film of Na(100) on NbB(001), fit 3 | r2SCAN+rVV10 | W_sep: 1.20 J m⁻² | shortest interatomic distance across the interface: 2.64 Å | CPD: -0.774 eV
GdAlO₃(100)/BaSnO₃(110) heterointerface | r2SCAN+rVV10 with HSE06 band edges (remark: 4f levels left out) | valence band offset of the film with respect to the substrate: 0.563 eV | conduction band offset of the film with respect to the substrate: 4.81 eV
Ir₃Ti/a-Al₂O₃ | r2SCAN with HSE06 band edges (remark: a learned potential made the glass; doubtful) | p-type barrier height: 3.71 eV
film of Pt(111) on HfS₃(001) | r2SCAN+rVV10 (remark: this method failed a lab check: work of separation) | W_sep: 1.08 J m⁻²
2D heterostructure ZrS₂/phosphorene | r2SCAN+rVV10 with HSE06 band edges (remark: unreliable, as it has next to no gap; this method failed a lab check: barrier for holes) | valence band offset of the bottom layer with respect to the top layer: 1.49 eV
CaNi₄P₃ (No. 123) | r²SCAN | formation energy from the elements: -0.76 eV per atom
GaN channel with an a-Al₀.₉Sc₀.₁O₁.₅ dielectric | dielectric-dependent PBE0 (remark: a learned potential made the glass) | theoretical energy gap of the insulator: 7.00 eV
CoSi₂ on top of ZnSe(001) | r²SCAN | interfacial energy γ: 1.56 J m⁻²